Computed values

tetragonal Co<sub>2</sub>NdB<sub>2</sub> [I4/mmm, #139] was studied in r2SCAN, where its average QTAIM atomic volume of Nd equals 18.3 Å^3, its average QTAIM atomic volume of Co equals 11.3 Å^3 and its average QTAIM atomic volume of B equals 11.1 Å^3.
Ni9Sb2As [P4/mmm] was studied in r2SCAN, where its average QTAIM atomic volume of Ni equals 11.0 Å^3, its average QTAIM atomic volume of Sb equals 16.1 Å^3 and its average QTAIM atomic volume of As equals 14.3 Å^3.
tetragonal CoZnMg<sub>6</sub>O<sub>8</sub> [P4/mmm, #123] was studied in r²SCAN+U, where its average QTAIM atomic volume of Mg equals 4.5 Å^3, its average QTAIM atomic volume of Zn equals 8.4 Å^3, its average QTAIM atomic volume of Co equals 8.8 Å^3 and its average QTAIM atomic volume of O equals 13.3 Å^3.
Within r²SCAN+rVV10, CsSn2Cl5 [I4/mcm] is found to have an average QTAIM atomic volume of Cs of 36.0 Å^3, an average QTAIM atomic volume of Sn of 22.3 Å^3 and an average QTAIM atomic volume of Cl of 31.3 Å^3.